Calculated properties

compound  case  method  remark  mean S-Si bond length to the surface [Å]  average Bader partial charge of the largest surface-bound fragment of a molecule [e]  shift in the slab cell's dipole moment on inhibitor coverage, relative to the uninhibited surface (positive end towards vacuum counted as positive) [e Å]
amorphous Si3N4 with 4.3 NH2 and 4.3 NH per nm²  inhibitor layer of 1-octanethiol (bound by OctSH + NH2* → C8H17S* + NH3), 1.16 nm² cell, 0.9 molecules per nm²  r2SCAN+rVV10  one patch of a glass that a learned potential made; the slab has a lower form; this layer may not form  2.18  -0.74  -0.19